Computed values

Crystal  Symmetry  System  Method  Remark  Overall reaction energy per atom removed [eV]
bulk LaCl3  P63/m  etch reaction LaCl3(s) + H(Me2amd)(g) → LaCl2(Me2amd)(g) + HCl(g) (Me2amd = N,N'-dimethylacetamidinate)  HSE06-D3(BJ)//r2SCAN+rVV10  only r2SCAN+rVV10 has a lab check's verdict  3.77
fluorinated bixbyite Y2O3(111), with 3.1 F per nm²  -  reaction Y* + 3 F* + HNMe2(g) → Y vacancy + YF2(NMe2)(g) + HF(g) at a top Y atom (originally bonded to 3 O and 3 F), 1.94 nm² cell  r2SCAN+rVV10  this method missed its lab check on which materials etch  10.13
fluorinated α-Al2O3(0001), with 10.2 F per nm²  -  reaction Al* + 3 F* + 2 CH3COOH(g) → Al vacancy + AlF(CH3COO)2(g) + 2 HF(g) at a top Al atom (originally bonded to 3 F and 3 O), in a rebuilt form of the surface, 1.37 nm² cell  ωB97M-V//r2SCAN+rVV10  r2SCAN+rVV10 missed its lab check on which materials etch; the surface has many rebuilt forms, and lower ones may exist  4.23
GaF3(01-12) (6-fold coordinated site)  -  reaction Ga* + 3 F* + 2 HBr(g) → Ga vacancy + GaFBr2(g) + 2 HF(g) at a top Ga atom (originally bonded to 6 F), surface unit cell of 2.01 nm²  RPBE//r2SCAN+rVV10  r2SCAN+rVV10 missed its lab check on which materials etch  1.01
m-ZrO2(-111) fluorinated to 18.0 F per nm²  -  reaction Zr* + 4 F* + H(Me2amd)(g) → Zr vacancy + ZrF3(Me2amd)(g) + HF(g) (Me2amd = N,N'-dimethylacetamidinate) at a top Zr atom (originally bonded to 6 F; already out on the surface, 6.4 Å from its lattice site), reconstructed surface, 1.33 nm² cell  HSE06-D3(BJ)//r2SCAN+rVV10  r2SCAN+rVV10 missed its lab check on which materials etch; the surface has many rebuilt forms, and lower ones may exist; the surface is metastable, as it has a lower form  2.69
CaF2 (bulk)  Fm-3m  etch reaction CaF2(s) + HCOOH(g) → CaF(HCOO)(g) + HF(g)  r2SCAN+rVV10  -  4.18
α-AlF3(01-12) at its sixfold site  -  reaction Al* + 3 F* + 2 iPrOH(g) → Al vacancy + AlF(OiPr)2(g) + 2 HF(g) at a top Al atom (originally bonded to 6 F), 1.92 nm² cell  ωB97M-V//r2SCAN+rVV10  r2SCAN+rVV10 missed its lab check on which materials etch  6.43
MgF2(110) surface  -  reaction Mg* + 2 F* + CH3COOH(g) → Mg vacancy + MgF(CH3COO)(g) + HF(g) at a top Mg atom (originally bonded to 5 F), surface unit cell of 1.58 nm²  RPBE//r2SCAN+rVV10  r2SCAN+rVV10 missed its lab check on which materials etch  4.02
MgCl2(10-14) surface  -  reaction Mg* + 2 Cl* + 2 PF3(g) → Mg vacancy + MgCl2(PF3)2(g) at a top Mg atom (originally bonded to 5 Cl), surface unit cell of 1.56 nm²  ωB97M-V//r2SCAN+rVV10  not checked against measurements  2.88
fluorinated rutile SnO2(110) surface with F coverage of 9.3 nm⁻²  -  reaction Sn* + 4 F* + 3 H(Me2amd)(g) → Sn vacancy + SnF(Me2amd)3(g) + 3 HF(g) (Me2amd = N,N'-dimethylacetamidinate) at a top Sn atom (originally bonded to 5 O and 1 F), surface unit cell of 1.29 nm²  rev-vdW-DF2//r2SCAN+rVV10  r2SCAN+rVV10 missed its lab check on which materials etch; sensitive to the slab's thickness  4.66
SrF2 (bulk)  Fm-3m  etch reaction SrF2(s) + en(g) → SrF2(en)(g) (en = ethylenediamine)  r2SCAN+rVV10  -  3.19
fluorinated β-Ga2O3(010), θ(F) = 11.6 nm⁻²  -  reaction Ga* + 3 F* + 3 Hacnac(g) → Ga vacancy + Ga(acnac)3(g) + 3 HF(g) (acnac = 4-iminopent-2-en-2-olate) at a top Ga atom (originally bonded to 3 F and 2 O), surface unit cell of 1.37 nm²  HSE06-D3(BJ)//r2SCAN+rVV10  r2SCAN+rVV10 missed its lab check on which materials etch; the surface is metastable, as it has a lower form  3.60